Relaxed structures from a DFT study of Li on C's site in SiC (P63mc)

They can include metastable forms and reference structures, such as a clean host or a free molecule. Learned potentials proposed many of the starting structures, and made any amorphous part.

A periodic cell (C47LiSi48, atomic moments summing to 0.5 μB), relaxed in r2SCAN with forces of up to 0.16 eV/Å left:
96
Lattice="0 0 10.0772 9.2335 5.3309 0 0 10.6619 0" pbc="T T T"
Si 4.611 2.697 0.006
Si 0 5.35 0.006
Si 3.076 5.362 0.009
Si 6.153 5.365 0.005
Si 4.622 8.028 0.005
Si 3.084 10.697 0
Si 6.158 10.691 0.009
Li 9.226 14.513 1.381
C 1.542 2.637 1.865
C 4.626 2.678 1.893
C 3.046 5.335 1.893
C 6.098 5.354 1.896
C 1.532 8.024 1.913
C 4.603 8.012 1.893
C 7.687 7.957 1.863
C 3.126 10.684 1.893
C 6.181 10.659 1.894
C 9.23 10.657 1.891
C 7.695 13.355 1.914
Si 0.001 1.52 2.282
Si 3.087 1.79 2.515
Si 1.518 4.412 2.515
Si 4.587 4.451 2.526
Si 3.069 7.117 2.534
Si 6.138 7.118 2.515
Si 7.711 9.739 2.517
Si 4.642 9.781 2.525
Si 6.162 12.446 2.533
Si 9.226 12.411 2.568
Si 7.583 4.497 2.673
Si 1.659 9.819 2.671
C -0.001 1.712 4.312
C 1.528 4.437 4.405
C 4.602 4.444 4.418
C 3.071 7.108 4.426
C 6.144 7.106 4.409
C 4.628 9.776 4.416
C 7.703 9.765 4.406
C 3.086 12.437 4.408
C 6.159 12.437 4.425
C 9.23 12.445 4.448
C 7.65 4.43 4.522
C 1.576 9.762 4.515
Si 1.518 2.642 4.984
Si 4.617 2.67 5.042
Si 3.064 5.328 5.04
Si 4.616 8.001 5.042
Si 7.714 7.971 4.985
Si 6.168 10.658 5.04
Si 9.232 10.654 5.047
Si 9.229 15.989 5.049
Si 6.119 5.34 5.072
Si 1.546 7.989 5.086
Si 3.112 10.673 5.069
Si 7.682 13.32 5.087
C 0.001 0.029 6.936
C 1.534 2.684 6.884
C 4.618 2.682 6.929
C 0 5.345 6.934
C 3.069 5.351 6.929
C 6.131 5.352 6.941
C 4.615 8.013 6.929
C 7.7 8.013 6.886
C 3.102 10.681 6.936
C 6.164 10.682 6.928
C 1.532 8.015 6.972
C 7.701 13.345 6.973
Si 1.56 0.921 7.522
Si 0.001 3.562 7.542
Si 3.073 3.572 7.544
Si 7.678 6.25 7.526
Si 6.162 8.902 7.542
Si 6.149 3.577 7.566
Si 1.534 6.233 7.572
Si 4.606 6.242 7.572
Si 0 8.936 7.597
Si 3.086 8.909 7.564
Si 4.629 11.572 7.571
Si 7.7 11.564 7.573
C 1.607 0.966 9.383
C 0.002 3.577 9.444
C 3.089 3.602 9.44
C 7.638 6.293 9.39
C 6.149 8.931 9.439
C 6.147 3.59 9.46
C 1.532 6.253 9.466
C 4.609 6.254 9.466
C 3.089 8.921 9.458
C 0.002 8.996 9.518
C 4.628 11.585 9.465
C 7.703 11.582 9.467
Si 0.009 0.309 10.065
Si 1.563 2.71 10.063
Si 1.566 8.03 10.068
Si 7.673 8.038 10.061
Si 7.666 13.36 10.072
